DFT results

rev-vdW-DF2 gives dissociation of adsorbed CCHCHC into 2 adsorbed CHC on Ru(10-15) (remark: this method missed its lab check) an energy barrier for the surface reaction from the adsorbed initial state of 0.84 eV.